[r2SCAN meta-GGA] Si-site Cl at the Σ11 symmetric tilt grain boundary with (113) boundary plane and [1-10] tilt axis in fluorite NiSi2, areal solute density 1/0.72 nm⁻² (remark: not checked against measurements): segregation energy from a substitutional site in bulk NiSi2 (negative if bound) (most stable site) = -1.93 eV